Q: What does a learned potential, quasi-harmonic to first order, on a structure that the potential relaxed and DFT didn't give for FeLa₃O₆ (No. 36)?
A: The average linear thermal expansion coefficient at 300 K (machine-learning potential) is 8.0 10⁻⁶/K, the average coefficient of linear thermal expansion between 300 and 1000 K from a machine-learned interatomic potential is 9.0 10⁻⁶/K, the mean Grüneisen constant at 300 K using a machine-learned force field is 1.37, the thermal pressure coefficient at 300 K from a machine-learning potential is 2.98 MPa/K, the lattice thermal expansion coefficient (1/a)(da/dT) at 300 K with an ML potential is 8.3 10⁻⁶/K and the b-axis CTE at 300 K (ML potential) is 8.9 10⁻⁶/K.

Q: What does a learned potential, quasi-harmonic to first order, on a structure that the potential relaxed and DFT didn't give for Mn₃Ni₂O₈ (No. 12)?
A: The average linear thermal expansion coefficient at 300 K (machine-learning potential) is 6.7 10⁻⁶/K, the average coefficient of linear thermal expansion between 300 and 1000 K from a machine-learned interatomic potential is 8.4 10⁻⁶/K, the mean Grüneisen constant at 300 K using a machine-learned force field is 0.92 and the thermal pressure coefficient at 300 K from a machine-learning potential is 2.76 MPa/K.